Calculated properties

CS2O3F2 (P3121) by r²SCAN+D4 -> ρ 2.46 g/cm3, formation energy with respect to competing phases 388 meV/atom